Compound & Space group & System & Theory & Result \\
\hline
Ti$_{2}$Al$_{0.25}$In$_{0.75}$C & P6$_{3}$/mmc, No. 194 & random alloy & r2SCAN & E$_{form}$ -0.8 eV atom⁻¹ \\
15R-ZnS & R3m, No. 160 & S$_{\mathrm{Zn}}$, site at 0 0 0, multiplicity 3, Wyckoff letter a & DD-RSH-CAM & (2+/1+) double donor level above the valence band 0.43 eV; (2+/1+) double donor level below the conduction band 3.70 eV; (1+/0) donor level above the valence band 1.12 eV; (1+/0) donor level below the conduction band 3.02 eV; (0/1-) acceptor level above the valence band 2.63 eV; (0/1-) acceptor level below the conduction band 1.50 eV \\
diamond cubic Si & - & (Li$_{\mathrm{i}}$ + C$_{\mathrm{Si}}$) complex & HSE06 & total magnetization for charge state q = +1 0 μB \\
ZnV2O6 & Pbcn & (110) surface, ending in O over O and V & r2SCAN & outward shift δz of outer O atoms with respect to mid-slab 0.06 angstrom \\